At the DFT (r2SCAN) level, an argon interstitial defect in zinc-blende gallium(III) arsenide (lowest-energy state along the hop path) (remark: this method missed its lab check) shows a triply degenerate eigenvalue of the elastic dipole tensor (q = 0, > 0 for dilatation of the crystal) of 13.0 eV.